a-Al₂O₃ (7.2 F/nm²), surface Al atom (bonded to F and 2 O, and to F of the adsorbate; 1.0 Å below the adsorbate-free surface's top heavy atom) beside intact adsorbed SiF4, adsorbate coverage of 0.90 per nm²; PBEsol ΔSCF on r2SCAN+rVV10 geometries (remark: its lab check passed, but had no case like this; one small patch, and a learned potential made the glass; the surface is metastable, as it has a lower form; its calibration, in a metal, may not carry over; at best metastable, as a reacted form is lower; a bond of the surface opens); Al 2p3/2 core-level binding energy (CLBE, from the surface's pre-adsorption vacuum level, aligned to one measured peak): 81.23 eV